Task: estimate the DFT-r2SCAN result for In4HgTe3 [P2/c, monoclinic].
Answer: formation enthalpy -0.30 eV/atom

Q: What does DFT-r2SCAN give for Zr6N7Br [P1] (close pair)?
A: The minimum distance between the two bromine atoms is 3.395 Å.

Task: estimate the DFT-PBEsol result for SnTe2 [P-3m1, trigonal].
Answer: atomic volume 30.2 Å3/atom

Task: estimate the r2SCAN-L result for Cr substituting for Bi in rhombohedral BiAlO3 [R3c] (1 in 8).
Answer: cell spin magnetic moment 3 μ_B and largest on-site spin moment 2.838 μ_B

Q: What does OFR2 give for Zr3TaSe7Te [Cm, monoclinic] (remark: doubtful: it includes the strain energy of another functional's geometry)?
A: The formation enthalpy is -1.23 eV/atom.

Task: estimate the DFT-HSE06 result for Cd2SPo (110) [I-42d, tetragonal] (t_film = 8.9 Å).
Answer: computed direct gap Eg,dir 1.857 eV

Task: estimate the DFT-HSE06 result for a substitutional Se impurity at the Br site in vacancy-ordered double perovskite Cs2TeBr6 [Fm-3m, cubic] (site fraction 1/24).
Answer: substitution energy E_sub 2.18 eV

Task: estimate the DFT-r2SCAN result for neutral antisite Sc on the Pt sublattice in Sc3Pt2Au [P4/mmm, tetragonal] (24-site supercell) (remark: doubtful: the average over energy may be far from the value at the Fermi level itself, and can even change the other way).
Answer: average DOS within approximately ±0.4 eV of the Fermi level 0.650 states/eV per atom

Task: estimate the r2SCAN+rVV10 result for Sn2TiTe6 [P-31m, trigonal].
Answer: average DOS within approximately ±0.4 eV of the Fermi level 0.727 states/eV per atom

Q: What does rev-vdW-DF2 give for a neutral Cu interstitial in AgCu8Se6 [R-3] (30-atom cell)?
A: The average DOS within approximately ±0.4 eV of the Fermi level is 0.485 states/eV per atom.

Q: What does rVV10 give for a neutral S monovacancy (site 4 of 4) in SnPt2S4Se2 [P3m1, trigonal] (36-atom simulation cell, with respect to the elemental phases)?
A: The E_form is 2.12 eV.

Task: estimate the DFT-r2SCAN result for La2Pt3Zn4In [P-4m2, tetragonal].
Answer: cell parameter a 4.172 Å and c 11.46 Å

Q: What does WC give for Al2BAs3 (010) [Imm2, orthorhombic] (t_film = 17.1 Å)?
A: The ionization energy is 4.61 eV.

Task: estimate the DFT-r2SCAN result for Ni6TiSiGe3 [P-6m2, hexagonal].
Answer: crystallographic density Dx 7.828 g/cm³, ⟨dNN⟩ 2.328 Å, cell parameter a 6.698 Å, c 3.527 Å, Ge–neighbour distance averaged over the 6 closest atoms 2.368 Å and Si–neighbour distance averaged over the 6 closest atoms 2.304 Å

Task: estimate the DFT-r2SCAN result for PdSi2P3 [Imm2, orthorhombic].
Answer: average DOS within approximately ±0.4 eV of the Fermi level 0.137 states/eV per atom

Task: estimate the PET-OMat-S (machine-learned potential) result for a substitutional Ge impurity at the As site (site 3 of 6) in GaAl3B2As6 [P3m1, trigonal] (site fraction 1/24).
Answer: substitution energy E_sub 1.56 eV